Calculated properties

Task: estimate the HSE06 on r2SCAN geometries result for an In atom (neighbours O at 2.03, 2.18, 2.19, 2.20, 2.23 and 2.28 Å; nearest metal Ga at 3.11 Å; 4.41 Å from the defect) at an O vacancy with one H 3.7 Å away (charge 0; as H on metal; the missing O was bonded to 2 In and 1 Ga; the metals nearest to the vacant site are In at 2.0 Å, Zn at 2.2 Å, Zn at 2.6 Å, Zn at 2.7 Å and Ga at 2.9 Å) in a-InGaZnO4 model prepared by cooling at 270 K/ps (remark: a learned potential made the glass; it may ionize in a larger cell).
Answer: net s spin on the atom (in its PAW sphere) 0.004 electrons, net p spin on the atom (in its PAW sphere) 0.002 electrons and net d spin on the atom (in its PAW sphere) 0.001 electrons